Simulation summary

crystal  space group  theory  distance to the convex hull [meV per atom]  density ρ [g/cc]
TiNaCs2F6  C2/m  r2SCAN+U  0.0  4.27